DFT results

Task: estimate the r2SCAN+rVV10 shifted to the HSE06 gap result for Cs2CaAt2Cl2 in I4/mmm.
Answer: long-wavelength index of refraction 1.83, high-frequency relative permittivity 3.34, refractive index n (λ = 589 nm) 1.87, zero-frequency electronic birefringence Δn(0) 0.040, Δn(589 nm) 0.048 and Abbe coefficient 25

Task: estimate the r2SCAN+SOC result for Ca2OClF in C2/m.
Answer: SOC-induced valence-band spin splitting 0.00 meV, valence-band spin-splitting strength αv 0.00 eV Å, SOC-induced conduction-band spin splitting 0.00 meV and CB spin-splitting coefficient α 0.00 eV Å

Q: What does r2SCAN meta-GGA give for HfTiB4 in P6/mmm?
A: The Hf 5d electron count per atom (filled states) is 3.0, the centre of gravity of the occupied Hf 5d states with respect to the Fermi energy is -4.25 eV, the Ti 3d electron count per atom (filled states) is 2.9, the centre of gravity of the occupied Ti 3d states with respect to the Fermi energy is -3.36 eV, the B 2p electron count per atom (filled states) is 2.5 and the centre of gravity of the occupied B 2p states with respect to the Fermi energy is -5.32 eV.

Q: What does r2SCAN meta-GGA give for CaMg2In3 in P63/mmc?
A: The spectral width of the hyperbolic regime is 0.00 eV and the interband ε2 averaged over 800–2500 nm is 71.